Calculated properties

Hf3 N5 Zr2 (Immm) / PET-MAD-S 1.6 (machine-learned potential) / bulk modulus B0: 220 GPa
Cd4 O3 S1 (Pm-3m) / MACE-MPA-0 (machine-learned potential) / bulk modulus B0: 115 GPa
Cd1 Hg1 S3 Zn1 (P3m1) / PET-MAD-S 1.6 (machine-learned potential) / bulk modulus B0: 61 GPa
Hf2SiGe3N8 (Cm) / SevenNet-l3i5 (machine-learned potential) / bulk modulus B0: 202 GPa
Hf1 O4 W1 (P2₁) / PET-OMAD-S (machine-learned potential) / bulk modulus B0: 246 GPa
Bi4 Cd1 O12 Zn1 (Pm) / MACE-MPA-0+D3(BJ) (machine-learned potential) / bulk modulus B0: 89 GPa
CuAl4 (C2/m) / MACE-MPA-0 (machine-learned potential) / bulk modulus B0: 85 GPa
Li1 Na1 Te4 Zn3 (P-43m) / SevenNet-0 (machine-learned potential) / bulk modulus B0: 31 GPa
C1 Ge1 Si10 Sn8 (P1) / PET-OMat-S (machine-learned potential) / bulk modulus B0: 61 GPa
Co1 Cu1 (P-3m1) / MEAM (force field) / bulk modulus B0: 177 GPa
Ge7 Si1 (P-43m) / PBEsol / bulk modulus B0: 72 GPa
Ga3Al3N2P4 (Cm) / PET-OMat-S (machine-learned potential) / bulk modulus B0: 90 GPa
MnCo2Ni (Pmm2) / SevenNet-0 (machine-learned potential) / bulk modulus B0: 137 GPa
W2MoSi6 (Immm) / SevenNet-0 (machine-learned potential) / bulk modulus B0: 216 GPa
Hf3 N4 Ti1 (Pm-3m) / SevenNet-l3i5 (machine-learned potential) / bulk modulus B0: 272 GPa
Ga4 In1 N8 Sc2 Y1 (I-4m2) / MACE-MPA-0 (machine-learned potential) / bulk modulus B0: 111 GPa
TiPN3 (Amm2) / r2SCAN / bulk modulus B0: 190 GPa
C5 Hf2 Ta3 (Immm) / PET-OMat-S (machine-learned potential) / bulk modulus B0: 277 GPa
SrCaFe4As4 (Cmmm) / MACE-MPA-0 (machine-learned potential) / bulk modulus B0: 81 GPa
Ge1 Si7 (P-43m) / GFN1-xTB (tight binding) / bulk modulus B0: 82 GPa
C3 Li2 N3 Na1 O3 (Cm) / PBE / bulk modulus B0: 19 GPa
Ga1 In5 Pt3 (I-4m2) / PET-OMat-S (machine-learned potential) / bulk modulus B0: 89 GPa
Ni5 Pd1 (C2/m) / MACE-MPA-0 (machine-learned potential) / bulk modulus B0: 201 GPa
In1 Sb3 Te6 (Pm) / PET-OMAD-S+D3(BJ) (machine-learned potential) / bulk modulus B0: 49 GPa
Mo1 O8 W3 (Imm2) / PET-MAD-S 1.6+D3(BJ) (machine-learned potential) / bulk modulus B0: 95 GPa
In1 N3 Y2 (Pmmm) / PBEsol / bulk modulus B0: 168 GPa
In9Ga3Se9TeS2 (P31m) / MACE-MPA-0+D3(BJ) (machine-learned potential) / bulk modulus B0: 27 GPa
Al4 Ni3 Ru1 (Im-3m) / PBEsol / bulk modulus B0: 185 GPa
As4 Cd2 Ge1 Si1 (I-4) / SevenNet-0 (machine-learned potential) / bulk modulus B0: 53 GPa
Ag3 Bi1 In2 O6 (C2/m) / SevenNet-0 (machine-learned potential) / bulk modulus B0: 93 GPa
zinc-blende SiGe (F-43m) / PET-OMAD-S (machine-learned potential) / bulk modulus B0: 77 GPa
Mn2NiAuSb2 (R3m) / PET-OMat-S (machine-learned potential) / bulk modulus B0: 89 GPa